## amorphous Si46N32C26H28 (SiCN:H, [H] = 21 at.%), reaction Si-H + H2 → Si-H + H2 of one molecule with one Si-H bond, at one 1.47 Å bond picked for a low transition state, with the attacked Si bonded to 1 H, 2 N and 1 C, and the leaving H to 1 Si, in the product
r2SCAN+rVV10 results
remark: the glass is a bond-switching model
distance between the attacked Si and the attacking H of the molecule: 1.47 Å